DFT results

Formula  Symmetry  System  Theory  Remark  Result  experiment
orthorhombic InGaZn2  Pmma, No. 51  -  DFT (PBEsol)  -  ΔH_f 0.1 eV atom⁻¹  -
Fe4Co3NiB4  Amm2  -  DFT (PBEsol)  -  RI at 589 nm 3.237; RI at 193 nm 1.564  -
Ti4Pd2Si3Ge  Amm2  -  MACE-MPA-0 (machine-learned potential)  -  ΔH_f -0.7 eV atom⁻¹  -
trigonal Ga2SbNAs2  P3m1, No. 156  -  DFT-LDA  doubtful: it includes the strain energy of another functional's geometry  ΔH_f 0.1 eV atom⁻¹  -
rhombohedral TiLaP2  R-3m, No. 166  -  r²SCAN-L  -  ΔH_f -1.4 eV atom⁻¹  -
ZnS  P42/mnm  -  HSE06 hybrid DFT  -  theoretical min. direct gap 3.604 eV  ZnS (zinc blende, F-43m): band gap 3.68 eV (direct, bulk)
Ga4P3As  I-42m  on the lattice of Ga4P3Sb  HSE06 hybrid DFT  -  mean nearest-neighbour distance 2.421 Å; mean bond length between the As site and its 4 nearest neighbours 2.484 Å  -
CCl4  C2/c  -  r²SCAN+rVV10+SOC  -  theoretical VBM–CBM gap 4.5 eV  -